Relaxed structures from a DFT study of interstitial C near the interface of nitrided SiO2 on the polar faces of 4H-SiC

They can include metastable forms and reference structures, such as a clean host or a free molecule. Learned potentials proposed many of the starting structures, and made any amorphous part.

A periodic cell (C84H3N13O62Si122, charge +1, net moment 1 μB), relaxed in r2SCAN:
284
Lattice="11.0972 0 0 -0.4268 11.089 0 -0.4669 -0.38 26.8402" pbc="T T T"
C 7.98 0.691 0.557
C 2.039 2.061 0.703
C 6.352 6.524 0.743
C 3.289 7.293 0.684
C 0.222 7.969 0.675
C 10.155 2.946 0.766
N 7.073 3.595 0.843
N 4.998 1.352 0.933
C 1.227 5.066 0.857
N 8.385 8.78 0.883
N 5.409 9.565 0.863
N 2.449 10.248 0.938
N 10.547 10.977 0.891
N 4.192 4.29 0.967
N 9.28 5.841 1
Si 7.113 9.993 1.25
Si 9.729 1.127 1.295
Si 5.026 7.862 1.268
Si 1.999 8.555 1.332
Si 10.056 9.296 1.295
Si 1.58 0.327 1.355
Si 6.659 1.741 1.404
Si 3.755 2.583 1.368
Si 0.795 3.334 1.418
Si 2.938 5.532 1.428
Si 8.059 7.087 1.407
Si 4.126 10.73 1.364
Si 8.954 4.186 1.471
Si 5.77 4.863 1.462
Si -0.117 6.279 1.461
C 1.583 0.38 3.242
C 9.69 1.137 3.2
C 6.712 1.864 3.25
C 5.002 7.768 3.187
C 1.998 8.498 3.227
C 10.132 9.242 3.205
C 7.134 10.026 3.18
C 4.145 10.727 3.248
C 3.718 2.59 3.254
C 0.753 3.335 3.282
C 8.827 4.084 3.288
C 5.876 4.812 3.29
C 2.89 5.564 3.291
C -0.108 6.293 3.309
C 7.989 7.057 3.272
Si 8.844 10.487 3.846
Si 6.277 0.123 3.889
Si 3.289 0.865 3.895
Si 0.307 1.604 3.884
Si 8.42 2.342 3.893
Si 5.42 3.083 3.909
Si 2.459 3.83 3.916
Si 10.571 4.568 3.926
Si 7.566 5.34 3.925
Si 4.586 6.067 3.908
Si 1.601 6.792 3.915
Si 9.7 7.545 3.908
Si 6.705 8.297 3.862
Si 3.714 9 3.868
Si 0.728 9.74 3.876
C 8.842 10.482 5.748
C 6.281 0.139 5.778
C 3.295 0.873 5.783
C 0.305 1.608 5.771
C 8.417 2.353 5.775
C 5.437 3.094 5.785
C 2.453 3.834 5.792
C 10.552 4.57 5.794
C 7.564 5.324 5.795
C 4.59 6.06 5.786
C 1.594 6.791 5.797
C 9.695 7.539 5.788
C 6.701 8.282 5.765
C 3.718 9.002 5.77
C 0.733 9.737 5.769
Si 1.586 0.371 6.401
Si 9.697 1.11 6.396
Si 6.712 1.86 6.42
Si 3.731 2.599 6.416
Si 0.741 3.334 6.41
Si 8.838 4.085 6.41
Si 5.859 4.824 6.426
Si 2.882 5.563 6.418
Si -0.122 6.308 6.414
Si 7.986 7.052 6.421
Si 5.002 7.785 6.42
Si 2.013 8.515 6.426
Si 10.124 9.261 6.413
Si 7.136 9.998 6.408
Si 4.145 10.728 6.416
C 1.589 0.368 8.276
C 9.694 1.107 8.269
C 6.711 1.865 8.302
C 3.738 2.606 8.288
C 0.741 3.34 8.284
C 8.833 4.091 8.275
C 5.854 4.823 8.307
C 2.884 5.565 8.291
C -0.128 6.311 8.284
C 7.986 7.047 8.307
C 4.998 7.779 8.306
C 2.011 8.514 8.318
C 10.124 9.263 8.302
C 7.132 9.997 8.297
C 4.144 10.729 8.307
Si -0.112 -0.103 8.938
Si 7.992 0.631 8.937
Si 5.002 1.368 8.942
Si 2.038 2.082 8.891
Si 10.099 2.84 8.87
Si 7.136 3.595 8.94
Si 1.169 5.098 8.894
Si 9.273 5.808 8.937
Si 6.277 6.55 8.948
Si 8.417 8.775 8.943
Si 5.425 9.498 8.949
Si 4.149 4.33 8.952
Si 3.293 7.282 8.96
Si 0.297 8.025 8.955
Si 2.434 10.239 8.958
C 2.048 2.073 10.749
C 10.091 2.84 10.716
C -0.105 -0.093 10.839
C 7.992 0.638 10.831
C 4.997 1.37 10.833
C 7.143 3.601 10.83
C 1.169 5.111 10.752
C 9.276 5.806 10.835
C 6.279 6.549 10.84
C 8.418 8.784 10.833
C 5.418 9.489 10.846
C 4.151 4.333 10.856
C 3.283 7.275 10.863
C 0.283 8.022 10.86
C 2.428 10.234 10.866
Si 0.736 3.339 11.159
Si 9.713 1.148 11.443
Si 6.704 1.877 11.448
Si 8.87 4.069 11.444
Si 7.994 7.052 11.444
Si 1.593 0.399 11.509
Si 3.708 2.605 11.468
Si 5.869 4.826 11.485
Si 2.848 5.545 11.497
Si -0.116 6.281 11.497
Si 4.99 7.757 11.5
Si 1.988 8.501 11.495
Si 10.122 9.285 11.483
Si 7.123 10.004 11.462
Si 4.144 10.731 11.469
C 0.737 3.335 12.882
C 9.729 1.177 13.339
C 6.687 1.889 13.315
C 8.001 7.064 13.306
C 7.113 10.015 13.348
C 3.692 2.616 13.374
C 8.905 4.056 13.36
C 5.907 4.837 13.396
C 2.828 5.51 13.433
C 4.971 7.73 13.419
C 1.97 8.493 13.377
C 10.114 9.319 13.39
C 4.141 10.719 13.357
C 1.594 0.422 13.496
C -0.124 6.26 13.45
Si 0.361 1.845 13.907
Si 8.41 2.365 13.933
Si 2.216 3.742 13.899
Si -0.37 4.389 13.911
Si 7.665 5.336 13.931
Si 3.686 8.991 13.939
Si 6.258 0.167 13.959
Si 3.336 0.893 14.013
Si 5.425 3.133 13.998
Si 9.679 7.59 13.968
Si 6.702 8.269 13.98
Si 8.807 10.56 13.954
Si 4.555 5.97 14.061
Si 1.572 6.743 14.095
Si 0.719 9.751 14.081
C 0.739 3.305 15.204
O 7.955 5.456 15.545
H 6.713 8.262 15.461
O 3.638 0.974 15.637
O 8.393 2.201 15.571
O 3.487 8.957 15.562
O 8.557 10.748 15.589
N 6.303 0.42 15.704
O 4.554 5.691 15.7
N 9.504 7.785 15.679
N 5.375 3.111 15.758
N 0.732 9.442 15.829
N 1.641 6.814 15.873
Si 7.928 0.766 16.206
Si 5.053 1.473 16.306
H 0.723 3.28 16.293
Si 2.135 8.46 16.311
Si 8.992 6.323 16.438
Si 4.999 4.502 16.737
O 10.368 5.454 16.7
Si -0.627 8.788 16.713
Si 0.617 6.269 17.184
O 6.108 5.169 17.729
O 0.033 7.696 17.733
O 7.934 0.886 17.785
O 3.876 3.936 17.808
O 8.229 6.761 17.762
O 2.591 8.468 17.839
O 9.745 9.692 17.844
O 4.882 1.532 17.921
Si 6.868 6.354 18.521
O 1.167 5.667 18.609
O 5.955 7.689 18.657
Si 3.968 2.611 18.753
O 0.275 0.634 18.865
O 2.502 1.992 19.032
Si 9.987 10.461 19.243
Si 7.614 0.398 19.282
O 6.008 10.365 19.303
Si 2.483 8.867 19.387
O 2.085 10.431 19.448
Si 1.707 0.737 19.627
Si 5.552 8.848 19.716
O 8.976 -0.258 19.82
O 7.424 5.836 19.943
Si 0.691 6.386 20.024
O 3.969 8.766 20.012
O 7.414 1.748 20.147
O 10.15 6.228 20.123
O 1.442 7.843 20.106
O 4.63 2.895 20.192
O -0.419 9.785 20.586
Si 8.8 5.548 20.746
O 8.911 3.921 20.871
O 6.318 8.465 21.085
O 1.362 0.845 21.225
Si 7.917 2.727 21.346
O 1.213 5.652 21.383
Si 5.11 2.627 21.704
O 6.536 3.366 21.931
Si 0.145 10.647 21.861
O 5.355 1.054 22.036
O 8.575 6.177 22.214
O 7.52 10.492 22.26
O 8.674 1.881 22.506
Si 6.575 9.212 22.478
O 3.976 3.124 22.737
O 10.471 0.008 22.828
O 1.186 9.85 22.823
Si 1.322 5.795 22.98
Si 8.933 0.382 23.071
O 5.188 9.747 23.112
Si 5.21 0.193 23.397
O 2.409 6.907 23.435
Si 7.728 6.64 23.482
O 7.29 8.182 23.462
O 1.819 4.38 23.562
O 6.41 5.711 23.672
O -0.064 6.192 23.711
O 3.657 0.212 23.781
Si 3.184 3.665 24.019
Si 2.003 10.335 24.137
O 6.099 0.801 24.615
O 8.592 0.204 24.659
O 4.191 4.693 24.768
Si 5.304 5.855 24.824
O 8.65 6.561 24.797
O 4.615 7.323 24.769
Si 3.011 7.527 24.79
O 2.578 9.058 24.931
O 1.507 0.124 25.134
O 2.669 2.535 25.065
Si 10.155 6.11 25.06
O -0.031 2.183 25.188
O 8.266 2.539 25.317
Si 7.442 1.042 25.511
O 10.053 4.529 25.462
Si 1.442 1.652 25.657
Si 9.784 2.973 25.784
O 2.513 6.704 26.117
O -0.274 7.192 26.107
O 6.146 5.797 26.215
C 6.439 2.814 26.396
H 0.814 4.703 26.608

A periodic cell (C84H3N13O62Si122, charge +1, net moment 1 μB), relaxed in r2SCAN:
284
Lattice="11.0972 0 0 -0.4268 11.089 0 -0.4669 -0.38 26.8402" pbc="T T T"
C 7.973 0.694 0.552
C 2.025 2.061 0.711
C 3.274 7.287 0.733
C 0.176 7.952 0.681
C 10.118 2.943 0.8
N 4.994 1.385 0.924
C 1.202 5.066 0.873
N 8.359 8.797 0.893
N 5.386 9.57 0.886
N 2.437 10.252 0.943
N 10.533 10.977 0.903
N 7.08 3.638 0.977
N 4.183 4.302 0.968
N 9.229 5.84 1.014
C 6.292 6.584 0.992
Si 9.718 1.135 1.325
Si 4.997 7.877 1.347
Si 1.974 8.557 1.335
Si 10.031 9.299 1.31
Si 7.085 10.01 1.279
Si 1.567 0.328 1.375
Si 6.664 1.897 1.355
Si 3.749 2.596 1.374
Si 0.757 3.337 1.432
Si 8.029 7.104 1.425
Si 4.121 10.764 1.378
Si 8.786 4.145 1.462
Si 5.809 4.813 1.47
Si 2.925 5.522 1.455
Si -0.166 6.262 1.476
C 9.67 1.14 3.221
C 6.7 1.871 3.241
C 1.972 8.505 3.232
C 10.111 9.248 3.217
C 7.114 10.036 3.198
C 1.565 0.387 3.257
C 3.701 2.603 3.263
C 0.735 3.339 3.295
C 8.821 4.096 3.312
C 5.841 4.838 3.325
C 2.869 5.569 3.312
C -0.133 6.296 3.322
C 7.97 7.069 3.3
C 4.961 7.799 3.252
C 4.125 10.747 3.259
Si 6.261 0.15 3.89
Si 3.273 0.881 3.904
Si 0.288 1.612 3.896
Si 8.397 2.359 3.903
Si 5.412 3.095 3.914
Si 2.441 3.835 3.929
Si 10.54 4.569 3.936
Si 7.546 5.34 3.942
Si 4.565 6.077 3.935
Si 1.577 6.796 3.922
Si 9.682 7.549 3.923
Si 6.682 8.309 3.888
Si 3.682 9.026 3.893
Si 0.706 9.747 3.885
Si 8.823 10.494 3.861
C 6.264 0.147 5.787
C 3.278 0.883 5.793
C 0.289 1.614 5.783
C 8.401 2.358 5.79
C 5.421 3.1 5.796
C 2.436 3.841 5.805
C 10.539 4.576 5.809
C 7.547 5.332 5.814
C 4.568 6.07 5.811
C 1.576 6.799 5.806
C 9.679 7.545 5.803
C 6.684 8.291 5.787
C 3.693 9.016 5.791
C 0.715 9.744 5.779
C 8.825 10.487 5.761
Si 1.57 0.378 6.408
Si 9.68 1.117 6.404
Si 6.697 1.867 6.428
Si 3.716 2.607 6.423
Si 0.725 3.341 6.42
Si 8.824 4.091 6.419
Si 5.842 4.83 6.436
Si 2.863 5.569 6.429
Si -0.138 6.311 6.424
Si 7.969 7.058 6.433
Si 4.981 7.794 6.433
Si 1.993 8.522 6.437
Si 10.107 9.266 6.423
Si 7.118 10.008 6.419
Si 4.129 10.74 6.426
C 1.575 0.372 8.285
C 9.681 1.111 8.28
C 6.699 1.869 8.312
C 3.725 2.61 8.297
C 0.727 3.343 8.296
C 8.82 4.095 8.287
C 5.84 4.827 8.319
C 2.868 5.569 8.303
C -0.142 6.315 8.296
C 7.973 7.051 8.32
C 4.983 7.785 8.319
C 1.995 8.518 8.329
C 10.11 9.267 8.312
C 7.119 10.002 8.308
C 4.131 10.735 8.317
Si -0.125 -0.099 8.944
Si 7.979 0.636 8.944
Si 4.99 1.374 8.948
Si 2.026 2.086 8.896
Si 10.086 2.844 8.878
Si 7.124 3.599 8.946
Si 1.155 5.101 8.901
Si 9.26 5.811 8.944
Si 8.404 8.779 8.95
Si 4.136 4.334 8.957
Si 6.264 6.553 8.955
Si 3.279 7.286 8.966
Si 0.283 8.028 8.962
Si 5.413 9.503 8.956
Si 2.421 10.243 8.962
C 10.08 2.841 10.726
C -0.116 -0.091 10.847
C 7.983 0.638 10.839
C 4.988 1.373 10.839
C 2.038 2.074 10.755
C 7.133 3.603 10.838
C 1.159 5.111 10.76
C 9.266 5.806 10.844
C 6.27 6.55 10.848
C 8.409 8.784 10.842
C 4.142 4.334 10.862
C 3.274 7.277 10.87
C 0.273 8.024 10.868
C 5.409 9.49 10.853
C 2.418 10.236 10.87
Si 0.726 3.34 11.164
Si 9.704 1.149 11.45
Si 7.985 7.053 11.449
Si 1.583 0.4 11.509
Si 6.696 1.878 11.45
Si 3.699 2.606 11.469
Si 8.861 4.068 11.45
Si 5.86 4.827 11.488
Si 2.84 5.546 11.497
Si -0.126 6.281 11.499
Si 4.981 7.757 11.502
Si 1.98 8.503 11.495
Si 10.113 9.286 11.488
Si 7.116 10.004 11.465
Si 4.135 10.732 11.467
C 0.73 3.332 12.888
C 9.722 1.175 13.35
C 6.682 1.886 13.318
C 7.996 7.061 13.314
C 3.684 2.615 13.376
C 8.899 4.053 13.37
C 5.901 4.835 13.403
C 2.823 5.507 13.432
C 4.966 7.726 13.424
C 1.967 8.494 13.377
C 10.109 9.317 13.398
C 7.11 10.011 13.351
C 4.135 10.718 13.354
C 1.586 0.421 13.497
C -0.129 6.258 13.453
Si 6.255 0.16 13.949
Si 0.355 1.843 13.912
Si 8.402 2.362 13.941
Si 2.211 3.74 13.9
Si -0.376 4.387 13.914
Si 7.66 5.334 13.936
Si 3.685 8.991 13.933
Si 3.328 0.89 14.004
Si 5.419 3.128 13.993
Si 9.675 7.587 13.967
Si 6.696 8.267 13.984
Si 8.802 10.557 13.961
Si 4.548 5.966 14.062
Si 1.57 6.742 14.081
Si 0.716 9.75 14.079
C 0.736 3.304 15.209
H 6.708 8.26 15.466
O 3.627 0.963 15.629
O 8.381 2.192 15.583
O 7.956 5.453 15.552
O 3.496 8.96 15.557
O 8.552 10.739 15.6
N 6.3 0.4 15.694
O 4.542 5.675 15.704
N 9.511 7.778 15.683
N 5.372 3.094 15.755
N 0.74 9.438 15.83
N 1.65 6.812 15.857
Si 7.916 0.753 16.208
Si 5.05 1.449 16.282
H 0.722 3.277 16.298
Si 2.145 8.455 16.296
Si 8.999 6.318 16.438
Si 5.005 4.485 16.728
O 10.375 5.446 16.703
Si -0.611 8.774 16.708
Si 0.635 6.257 17.158
O 6.117 5.162 17.71
O 0.051 7.679 17.729
O 7.899 0.869 17.793
O 3.914 3.912 17.831
O 8.235 6.76 17.766
O 2.614 8.451 17.824
O 9.768 9.68 17.844
O 4.884 1.473 17.895
Si 6.878 6.331 18.513
O 1.226 5.656 18.571
Si 4.005 2.563 18.733
O 5.973 7.662 18.709
O 0.312 0.632 18.851
O 2.525 1.997 19.036
Si 10.028 10.459 19.228
Si 7.635 0.379 19.297
Si 2.494 8.855 19.364
O 6.051 10.324 19.365
O 2.115 10.425 19.425
Si 1.741 0.73 19.611
O 9.028 -0.229 19.803
Si 5.554 8.818 19.759
O 7.436 5.769 19.922
O 10.172 6.138 19.992
Si 0.707 6.374 19.965
O 3.966 8.749 20.02
O 1.446 7.835 20.08
O 7.418 1.719 20.182
O 4.729 2.754 20.158
O -0.373 9.776 20.57
Si 8.84 5.503 20.675
O 8.89 3.89 20.935
O 1.415 0.831 21.215
O 6.246 8.417 21.171
Si 7.905 2.683 21.396
O 1.173 5.681 21.365
Si 5.114 2.47 21.685
Si 0.211 10.625 21.844
O 6.498 3.276 22.005
O 5.439 0.938 22.123
O 8.719 6.256 22.101
O 7.562 10.477 22.126
O 8.684 1.831 22.542
Si 6.645 9.217 22.497
O 3.821 2.87 22.572
O 10.524 -0.018 22.796
O 1.26 9.843 22.815
Si 8.977 0.306 23.009
Si 1.263 5.735 22.962
O 6.38 5.864 23.243
Si 7.813 6.678 23.324
O 5.348 9.726 23.314
O 1.694 4.247 23.413
O 7.492 8.233 23.435
Si 5.292 0.16 23.538
O 2.417 6.763 23.478
O -0.09 6.143 23.741
Si 3.041 3.491 23.82
O 3.735 0.151 23.884
Si 2.05 10.285 24.165
O 4.136 4.595 24.345
Si 5.209 5.739 24.297
O 8.604 -0.087 24.56
O 8.56 6.342 24.712
O 6.146 0.838 24.763
O 4.65 7.157 24.752
Si 3.015 7.427 24.819
O 2.628 8.968 24.902
O 2.614 2.482 24.998
Si 10.105 6.002 25.079
O 1.536 0.057 25.152
O -0.06 2.073 25.21
O 8.314 2.259 25.318
O 10.038 4.414 25.437
Si 7.606 0.781 25.51
O 6.221 4.989 25.583
Si 1.423 1.589 25.681
Si 9.751 2.858 25.819
C 7.238 4.47 25.837
O -0.387 7.139 26.102
O 2.553 6.642 26.152
H 0.793 4.693 26.624

A periodic cell (C84H3N13O62Si122, charge +1, net moment 1 μB), relaxed in r2SCAN:
284
Lattice="11.0972 0 0 -0.4268 11.089 0 -0.4669 -0.38 26.8402" pbc="T T T"
C 7.971 0.66 0.525
N 7.722 3.957 0.478
C 2.021 2.048 0.7
C 6.315 6.53 0.748
C 3.267 7.299 0.698
C 0.235 8.001 0.675
C 10.232 2.925 0.776
C 6.645 3.473 0.795
N 4.884 1.276 0.909
C 1.173 5.091 0.877
N 8.368 8.777 0.88
N 5.382 9.559 0.867
N 2.408 10.237 0.94
N 10.521 10.979 0.887
N 4.02 4.305 0.978
N 9.368 5.955 1.02
Si 7.095 9.976 1.25
Si 9.723 1.141 1.311
Si 6.535 1.654 1.328
Si 5.005 7.864 1.287
Si 1.979 8.561 1.333
Si 10.04 9.298 1.29
Si 1.551 0.324 1.355
Si 3.697 2.565 1.367
Si 0.816 3.333 1.424
Si 9.137 4.281 1.423
Si 8.052 7.086 1.409
Si 4.068 10.697 1.369
Si 5.577 4.896 1.459
Si 2.853 5.557 1.451
Si -0.092 6.35 1.498
C 1.564 0.381 3.242
C 9.676 1.138 3.2
C 6.692 1.86 3.196
C 8.841 4.104 3.241
C 4.984 7.771 3.201
C 1.983 8.501 3.233
C 10.116 9.244 3.202
C 7.118 10.025 3.176
C 3.699 2.586 3.252
C 0.751 3.34 3.288
C 5.836 4.819 3.282
C 2.863 5.577 3.313
C -0.107 6.311 3.34
C 7.974 7.062 3.272
C 4.123 10.718 3.252
Si 8.405 2.358 3.846
Si 8.828 10.489 3.843
Si 6.261 0.123 3.876
Si 3.272 0.861 3.895
Si 0.295 1.61 3.884
Si 5.404 3.08 3.887
Si 2.448 3.834 3.925
Si 10.567 4.578 3.93
Si 7.553 5.338 3.889
Si 4.562 6.075 3.921
Si 1.589 6.805 3.945
Si 9.685 7.549 3.915
Si 6.689 8.296 3.865
Si 3.696 9 3.88
Si 0.712 9.742 3.877
C 8.401 2.359 5.744
C 8.828 10.483 5.743
C 6.268 0.141 5.768
C 3.28 0.873 5.782
C 0.292 1.611 5.769
C 5.424 3.092 5.769
C 2.443 3.836 5.798
C 10.542 4.573 5.796
C 7.55 5.321 5.771
C 4.575 6.062 5.794
C 1.584 6.797 5.818
C 9.68 7.542 5.792
C 6.687 8.284 5.765
C 3.703 9.002 5.778
C 0.719 9.738 5.771
Si 1.571 0.372 6.4
Si 9.68 1.115 6.382
Si 6.701 1.863 6.405
Si 3.72 2.599 6.412
Si 0.73 3.335 6.411
Si 8.823 4.085 6.395
Si 5.848 4.821 6.415
Si 2.87 5.564 6.428
Si -0.135 6.31 6.419
Si 7.971 7.049 6.413
Si 4.989 7.786 6.424
Si 2 8.519 6.436
Si 10.109 9.263 6.413
Si 7.123 10 6.403
Si 4.132 10.73 6.414
C 1.577 0.368 8.275
C 9.681 1.109 8.259
C 6.702 1.864 8.291
C 3.729 2.605 8.284
C 0.73 3.34 8.284
C 8.82 4.09 8.265
C 5.844 4.821 8.299
C 2.874 5.564 8.297
C -0.14 6.31 8.287
C 7.973 7.043 8.302
C 4.987 7.778 8.308
C 1.999 8.516 8.324
C 10.112 9.264 8.301
C 7.12 9.996 8.292
C 4.134 10.729 8.304
Si -0.124 -0.101 8.933
Si 7.98 0.631 8.93
Si 4.993 1.368 8.937
Si 2.029 2.081 8.889
Si 10.087 2.84 8.863
Si 7.126 3.593 8.932
Si 4.141 4.328 8.95
Si 1.158 5.097 8.895
Si 9.261 5.805 8.932
Si 6.267 6.546 8.944
Si 8.405 8.773 8.937
Si 5.415 9.497 8.947
Si 3.282 7.282 8.963
Si 0.285 8.025 8.956
Si 2.424 10.24 8.958
C 2.04 2.071 10.746
C 10.081 2.838 10.71
C -0.115 -0.094 10.835
C 7.983 0.635 10.824
C 4.989 1.368 10.829
C 7.134 3.598 10.824
C 1.161 5.108 10.752
C 9.266 5.802 10.831
C 6.27 6.545 10.836
C 8.409 8.78 10.828
C 5.409 9.486 10.843
C 4.143 4.329 10.854
C 3.275 7.272 10.864
C 0.274 8.02 10.86
C 2.419 10.233 10.865
Si 0.727 3.336 11.156
Si 9.704 1.146 11.438
Si 6.696 1.874 11.443
Si 8.861 4.065 11.441
Si 7.985 7.049 11.44
Si 1.584 0.397 11.506
Si 3.7 2.601 11.465
Si 5.862 4.823 11.482
Si 2.841 5.542 11.495
Si -0.126 6.278 11.493
Si 4.982 7.753 11.497
Si 1.98 8.498 11.493
Si 10.112 9.283 11.479
Si 7.115 10.001 11.456
Si 4.136 10.729 11.466
C 0.73 3.329 12.879
C 9.721 1.172 13.335
C 6.681 1.885 13.309
C 7.995 7.059 13.303
C 7.107 10.01 13.341
C 3.685 2.611 13.372
C 8.898 4.051 13.358
C 5.901 4.832 13.394
C 2.823 5.504 13.431
C -0.131 6.254 13.445
C 4.965 7.725 13.417
C 1.964 8.488 13.375
C 10.108 9.313 13.387
C 4.134 10.714 13.354
C 1.588 0.418 13.495
Si 6.252 0.161 13.95
Si 0.354 1.839 13.904
Si 8.403 2.359 13.93
Si 2.209 3.736 13.896
Si -0.377 4.383 13.908
Si 7.66 5.332 13.929
Si 3.681 8.986 13.934
Si 8.801 10.555 13.949
Si 3.331 0.889 14.012
Si 5.42 3.128 13.993
Si 9.673 7.584 13.963
Si 6.696 8.265 13.976
Si 4.55 5.964 14.061
Si 1.565 6.734 14.089
Si 0.714 9.745 14.077
C 0.732 3.299 15.2
O 7.954 5.453 15.543
H 6.709 8.26 15.457
O 3.636 0.97 15.637
O 8.386 2.191 15.57
O 3.486 8.949 15.558
O 8.553 10.738 15.584
N 6.3 0.409 15.693
O 4.558 5.683 15.702
N 9.502 7.776 15.674
N 5.375 3.104 15.753
N 0.733 9.431 15.824
N 1.636 6.8 15.867
Si 7.922 0.753 16.199
Si 5.057 1.465 16.299
H 0.716 3.273 16.289
Si 2.134 8.444 16.3
Si 8.993 6.316 16.437
Si 5.017 4.496 16.737
O 10.368 5.443 16.698
Si -0.624 8.775 16.705
Si 0.617 6.257 17.183
O 6.137 5.159 17.717
O 0.031 7.684 17.73
O 7.914 0.863 17.779
O 3.92 3.934 17.835
O 8.242 6.756 17.769
O 2.59 8.43 17.828
O 9.751 9.688 17.831
O 4.913 1.518 17.917
Si 6.89 6.332 18.532
O 1.167 5.653 18.609
O 5.973 7.66 18.692
O 0.31 0.636 18.818
Si 4.007 2.595 18.758
O 2.53 1.991 18.987
Si 10.024 10.47 19.215
Si 7.632 0.379 19.284
O 6.053 10.321 19.343
Si 2.479 8.847 19.369
O 2.1 10.418 19.404
Si 1.74 0.735 19.578
Si 5.548 8.816 19.743
O 9.029 -0.214 19.799
O 7.446 5.791 19.946
Si 0.693 6.367 20.028
O 3.96 8.757 19.997
O 7.409 1.728 20.147
O 10.152 6.206 20.124
O 1.445 7.825 20.105
O 4.646 2.82 20.22
O -0.368 9.794 20.552
Si 8.818 5.505 20.756
O 8.946 3.877 20.882
O 1.415 0.857 21.178
O 6.223 8.408 21.151
Si 7.933 2.694 21.347
O 1.196 5.634 21.396
Si 5.146 2.616 21.736
Si 0.219 10.654 21.82
O 6.568 3.373 21.925
O 5.44 1.067 22.147
O 7.598 10.396 22.127
O 8.59 6.124 22.228
O 8.658 1.805 22.503
Si 6.608 9.183 22.495
O 10.534 0.007 22.777
O 4.008 3.123 22.755
O 1.275 9.888 22.791
Si 8.977 0.287 22.973
Si 1.297 5.762 22.996
O 5.323 9.802 23.253
O 2.341 6.911 23.447
Si 5.285 0.229 23.518
Si 7.746 6.605 23.492
O 7.341 8.154 23.46
O 1.849 4.363 23.567
O 6.415 5.694 23.677
O -0.09 6.097 23.75
O 3.728 0.213 23.87
Si 3.209 3.656 24.038
Si 2.045 10.342 24.146
O 8.615 -0.064 24.54
O 4.586 7.315 24.68
O 6.145 0.864 24.772
O 4.223 4.666 24.802
Si 5.3 5.868 24.816
O 8.642 6.536 24.822
Si 2.988 7.517 24.785
O 2.572 9.05 24.941
O 1.522 0.117 25.126
O 2.695 2.52 25.077
Si 10.129 6.046 25.105
O -0.003 2.168 25.157
O 8.333 2.286 25.34
Si 7.617 0.803 25.476
O 9.957 4.458 25.475
Si 1.457 1.642 25.656
Si 9.784 2.884 25.784
O 2.536 6.693 26.125
O -0.267 7.146 26.123
O 6.12 5.885 26.212
H 0.775 4.733 26.629
